Computed values

[DFT (r2SCAN)] LaPtSi3 [I4mm]: real part of the relative permittivity at 633 nm = 6.0, imaginary part of the dielectric constant at a wavelength of 633 nm = 22
[DFT (r2SCAN)] SnYbEu [#194]: net magnetic moment μ = 2.35 Bohr magnetons per atom
[DFT (r2SCAN)] Ir₃Y₂Si₄ [#64]: orbital-resolved DOS at EF for Y 4d (eV⁻¹ per Y atom) = 0.47, orbital-resolved DOS at EF for Ir 5d (eV⁻¹ per Ir atom) = 0.42, orbital-resolved DOS at EF for Si 3p (eV⁻¹ per Si atom) = 0.25
[DFT (r2SCAN)] ZnAuAg [#8]: perceptual lightness L* = 90, color coordinate a* = 4, CIELAB b* = 9, C* (CIELAB color) = 10
[DFT (r2SCAN)] Pt₃Pd₂Mo [#65]: average Bader charge of Mo = 1.25 e, average Bader charge of Pd = -0.05 e, average Bader charge of Pt = -0.38 e
[DFT (r2SCAN)] WDyB₄ [#55]: modulus of rigidity (G) = 208 GPa, modulus of elasticity in tension = 481 GPa, Poisson's ratio ν = 0.15, ρ_calc = 10.2 g/cm3, incompressibility K = 232 GPa, Ranganathan–Ostoja-Starzewski anisotropy index = 0.04
[r2SCAN+U+rVV10 shifted to the HSE06 gap] CoTcCl6 [C2/m]: refractive index extrapolated to infinite wavelength = 2.03, electronic dielectric constant = 4.14, n(589 nm) = 2.13, static electronic birefringence = 0.144, Δn(589 nm) = 0.173, V-number = 12
[DFT (r2SCAN)] Pd₆Mg₅Y [#10]: interband part of Im ε(ω) at a photon energy of 0.5 eV = 78, interband part of Im ε(ω) at a photon energy of 0.75 eV = 40, interband part of Im ε(ω) at a photon energy of 1 eV = 24, interband part of Im ε(ω) at a photon energy of 1.25 eV = 15, interband part of Im ε(ω) at a photon energy of 1.5 eV = 11, interband part of Im ε(ω) at a photon energy of 2 eV = 10
[r2SCAN+rVV10] W₃NbTe₆Se₂ [#25]: orbital-resolved DOS at EF for Nb 4d (eV⁻¹ per Nb atom) = 0.73, orbital-resolved DOS at EF for W 5d (eV⁻¹ per W atom) = 0.54, orbital-resolved DOS at EF for Te 5s (eV⁻¹ per Te atom) = 0.009, orbital-resolved DOS at EF for Te 5p (eV⁻¹ per Te atom) = 0.11, orbital-resolved DOS at EF for Se 4p (eV⁻¹ per Se atom) = 0.17
[hybrid DFT (HSE06)] IrAsSe [#198]: theoretical Eg = 2.12 eV
[DFT (r2SCAN)] Zn₁₇Ho₂ [#166]: elastic modulus c11 = 184 GPa, elastic modulus c12 = 59.4 GPa, elastic modulus c13 = 48.3 GPa, elastic modulus c33 = 194 GPa, elastic modulus c44 = 61.4 GPa, elastic modulus c14 = -3.0 GPa
[DFT (r2SCAN)] CrGaPtO₆ [#102]: elastic modulus c11 = 293 GPa, elastic modulus c12 = 228 GPa, elastic modulus c13 = 167 GPa, elastic modulus c33 = 490 GPa, elastic modulus c44 = 118 GPa, elastic modulus c66 = 213 GPa
[DFT (r2SCAN)] InPtRu₂Sc₄ [#166]: interband part of Im ε(ω) at a photon energy of 0.5 eV = 71, interband part of Im ε(ω) at a photon energy of 0.75 eV = 81, interband part of Im ε(ω) at a photon energy of 1 eV = 56, interband part of Im ε(ω) at a photon energy of 1.25 eV = 27, interband part of Im ε(ω) at a photon energy of 1.5 eV = 16, interband part of Im ε(ω) at a photon energy of 2 eV = 11
[DFT (r2SCAN)] PtNi₄Y [#65]: density of electronic states at εF = 0.70 per eV per atom
[DFT (r2SCAN)] Cu₁₀MgO₂₆P₆ [#2]: separation of the two highest valence bands in the VBM spin channel = 0.00 eV
[DFT (r2SCAN)] Sn₃NiBa [#31]: principal EFG component Vzz at the Ba site = -6.05 ×10²¹ V/m², EFG asymmetry parameter η at the Ba site = 0.71, magnitude of CQ(Ba) = 34.5 MHz, highest zero-field quadrupole resonance frequency of the Ba nuclei = 18.7 MHz, principal EFG component Vzz at the Ni site = -2.88 ×10²¹ V/m², EFG asymmetry parameter η at the Ni site = 0.45
[DFT (r2SCAN)] PdFeYGe₂ [#119]: cell volume per atom = 17.6 Å³/atom
[DFT (r2SCAN)] HfFe4Ga [F-43m]: principal EFG component Vzz at the Hf site = 0.00 ×10²¹ V/m², principal EFG component Vzz at the Fe site = -8.24 ×10²¹ V/m², EFG asymmetry parameter η at the Fe site = 0.00, principal EFG component Vzz at the Ga site = 0.00 ×10²¹ V/m²
[r2SCAN+U] Fe₂O₂F₅ [#74]: elastic modulus c44 = 21.2 GPa, elastic modulus c55 = 19.8 GPa, elastic modulus c66 = 38.8 GPa
[DFT (r2SCAN)] Rb2NbF7 [C2/c]: average Bader charge of Rb = 0.93 e, average Bader charge of Nb = 3.15 e, average Bader charge of F = -0.72 e
[DFT (r2SCAN)] Ir₃NiY₂ [#166]: N(EF) with SOC = 0.63 per eV per atom, E_coh (SOC) = 6.11 eV atom⁻¹
[r2SCAN+U shifted to the HSE06 gap] Ti₃Mn₅Ca₃Sr₅O₂₄ [#1]: refractive index extrapolated to infinite wavelength = 2.44, electronic dielectric constant = 5.94, n(589 nm) = 2.69, static electronic birefringence = 0.029, Δn(589 nm) = 0.090, E_onset (direct absorption, α = 1/μm) = 2.36 eV
[DFT (r2SCAN)] CuMg₅ [#123]: perceptual lightness L* = 96, color coordinate a* = -1, CIELAB b* = 0.00, C* (CIELAB color) = 1
[r2SCAN+rVV10] Cs3LiPu2Cl9 [P-3m1]: theoretical Eg (with SOC) = 0.00 eV